| crystal | space group | system | functional | result |
|---|---|---|---|---|
| monoclinic K3Ba6SbAs2O3 | C2/m | - | MACE-MPA-0 (machine-learned potential) | softest optical mode frequency at q = 0 (negative if unstable) -29.93 1/cm |
| trigonal Ti3MoCu2 | P-3m1 | - | EAM (force field) | softest optical mode frequency at q = 0 (negative if unstable) 88.88 1/cm |
| rhombohedral calcium nitride chloride | R-3m | [1-100]–[11-20] shear strain: +1.5% | DFT-PBEsol | softest optical mode frequency at q = 0 (negative if unstable) 127.8 1/cm; ⟨ε∞⟩ 4.744; n∞ (orientational average) 2.178 |
| tetragonal LaW2SiGeC | P4mm | - | DFT-PBEsol | softest optical mode frequency at q = 0 (negative if unstable) 116.4 1/cm |
| monoclinic La2Ru2Al2C | C2/m | - | PET-OMat-S (machine-learned potential) | softest optical mode frequency at q = 0 (negative if unstable) 94.85 1/cm |
| orthorhombic ZrTaHf6 | Amm2 | - | DFT-PBEsol | softest optical mode frequency at q = 0 (negative if unstable) 31.25 1/cm |
| rhombohedral BaAgF6 | R-3m | - | PET-MAD-S 1.6 (machine-learned potential) | softest optical mode frequency at q = 0 (negative if unstable) -61.92 1/cm |
| rhombohedral CrNiCo4Al2 | R-3m | - | SevenNet-0 (machine-learned potential) | softest optical mode frequency at q = 0 (negative if unstable) 112.0 1/cm |